{"compound": "wurtzite GaN", "space_group": "No. 186", "system": "point defect Re_{Ga}, charge +3, spin 1/2, about Cs symmetry, nucleus: Ga with 4 N at 1.92 to 2.08 Å, 3.28 Å from the atom with the most spin, mean of 2 alike", "method": "PBEsol on HSE06 geometries", "e²qQ/h for ⁶⁹Ga [MHz]": 39.6, "integrated spin magnetization in the atom's Voronoi volume [electrons]": 0.013}